Computed values

AcZn2VN4 (I-42m), (100) surface, 5.3 Å film | r2SCAN | electron affinity χ: 4.00 eV
ordered In0.2Ga0.8P (R3m), (11-20)-oriented surface, 3.9 Å thick | HSE06 | electron affinity χ: 3.45 eV
Re2S3Se (P-1), sheet, 2 layers | HSE06+D3(BJ) | electron affinity χ: 4.36 eV
PtS2 (P63mc), sheet, 2 layers | HSE06+D3(BJ) (remark: doubtful) | electron affinity χ: 4.56 eV